LC-ωPBE-D3(BJ)/SMD//B3LYP-D4 run on aqueous cleavage of the Si-N bond of Si(OPO(OH)2)(OH)2-NHSiH3 (a cluster model of nitride in phosphoric acid) by HF2⁻, associative pathway, 3 additional explicit waters, etchant concentration 1 mol/L (remark: this method missed its lab check; ωB97M-V's Si-N barriers are far below those from measured etch rates) finished: Gibbs energy of activation at 25 °C taken as the largest increase from the reactants or any preceding minimum = 26.7 kJ mol⁻¹, log10 of the pseudo-first-order Eyring rate constant per bond in s⁻¹ at 25 °C and 1 mol/L etchant = 8.1